At the PBE level, Te4Se5 (P1) shows a calculated gap between filled and empty levels of 0.198 eV.
At the PET-MAD-S 1.6 (machine-learned potential) level, Ga₂AlP₂As (Cm, #8) shows an energy of formation of -0.56 eV per atom.
At the PBE level, In substituting for Y in beta-Y2Si2O7 (C2/m) (1 in 8) shows a lattice constant a of 6.894 Å, a lattice constant b of 9.019 Å, a lattice constant c of 4.775 Å, a mean distance from the doped site to its 6 nearest neighbours of 2.215 Å and a change in volume per atom of -0.927 %.
According to MACE-MPA-0 (machine-learned potential), Al₂GaAs₃ (Imm2, #44) has an energy of formation of -0.44 eV per atom.